r²SCAN ΔSCF on r²SCAN+rVV10 geometries gives a surface O atom (bonded to 3 La, and to Al of the adsorbate; 0.7 Å below the adsorbate-free surface's top heavy atom) beside the adsorbed product of the step O-H* + AlEt3 → O-AlEt2* + C2H6 on hexagonal La₂O₃(0001) hydroxylated to 10.0 OH groups/nm² (coverage 0.83 per nm²) (remark: its lab check passed, but had no case like this; one of several forms of this termination; the surface is metastable, as it has a lower form; the substrate's O line converged slowly; the product may have lower forms) an O 1s CLS in the initial-state approximation, relative to the substrate peak of 0.12 eV.
r²SCAN ΔSCF on r²SCAN+rVV10 geometries gives a surface O atom (bonded to 3 Hf, and to O of the adsorbate; 1.7 Å below the adsorbate-free surface's top heavy atom) beside adsorbed atomic O on hydroxylated monoclinic HfO2(-111), with 2.3 terminal OH, 2.3 bridging OH and 2.3 H2O per nm² (coverage 0.76 per nm²) (remark: its lab check passed, but had no case like this) an O 1s CLS in the initial-state approximation, relative to the substrate peak of 2.18 eV.